| Formula | Space group | Method | Crystal density [g/cm^3] | ⟨d$_{NN}$⟩ [Å] | Length of lattice vector a [Å] | Average Al-site bond length (12 nearest neighbors) [Å] | measured |
|---|---|---|---|---|---|---|---|
| Al | Fm-3m | DFT (PBE) | 2.719 | 2.856 | 4.039 | 2.856 | density = 2.69 g/cm³ (298 K, pure), a = 4.05 Å |